First-principles data

Crystal; System; Functional; Remark; Mean nearest-neighbor distance of V [Å]; Displacement of V from the lattice site [Å]; Mean nearest-neighbor distance of the replaced atom in the undoped host [Å]
V-doped 2H-WS2 (P63/mmc) with 2% of W sites substituted (3.7×10²⁰ cm⁻³); bulk layered crystal, periodic array of neutral dopants, at the undoped r2SCAN+rVV10 lattice, site symmetry -6m2; r²SCAN+rVV10; not checked against measurements; 2.358; 0.00; 2.409